At the DFT-PBE level, Fe2CoPd [P4/mmm] shows an electronic density of states near the Fermi level (within about 0.2 eV) of 0.724 states/eV per atom, an average band velocity magnitude at EF of 3.235 10⁵ m/s, a spin polarisation in the vicinity of the Fermi level of -58.68 % and a largest atomic spin magnetic moment of 2.874 μB.

At the DFT (LDA) level, SiSn [P63/mmc] shows an electronic density of states near the Fermi level (within about 0.2 eV) of 0.518 states/eV per atom and an average band velocity magnitude at EF of 10.60 10⁵ m/s.

According to PBE+D3(BJ), Ni3TeP3Cl3 [R3, #146] (+1.6% uniaxial strain along [0001]) has an electronic density of states near the Fermi level (within about 0.2 eV) of 0.651 states/eV per atom, an E(ε) − E(0) of 0.434 meV/atom and a σ (uniaxial, tension positive) of 0.488 GPa.

At the DFT-r2SCAN level, LaFeSi [P4/nmm] shows an electronic density of states near the Fermi level (within about 0.2 eV) of 0.905 states/eV per atom.

At the PBE+D3(BJ) level, Ga2SbBi [P4mm, #99] (remark: doubtful) shows an electronic density of states near the Fermi level (within about 0.2 eV) of 0.260 states/eV per atom.

At the DFT-PBE level, Pb2HfNbO6 [P4/mmm, #123] shows an electronic density of states near the Fermi level (within about 0.2 eV) of 0.367 states/eV per atom.

According to DFT-PBEsol, NiCo2Si6 [P-3m1, #164] has an electronic density of states near the Fermi level (within about 0.2 eV) of 0.225 states/eV per atom.

At the PBE+D3(BJ) level, SbVS4 [P3m1] (-2% biaxial strain in the (0001) plane) shows an electronic density of states near the Fermi level (within about 0.2 eV) of 0.456 states/eV per atom, a spin polarisation in the vicinity of the Fermi level of 37.81 %, a largest atomic spin magnetic moment of 1.100 μB, an E(ε) − E(0) of 7.618 meV/atom and a half-trace of the in-plane stress tensor (compression negative) of -3.192 GPa.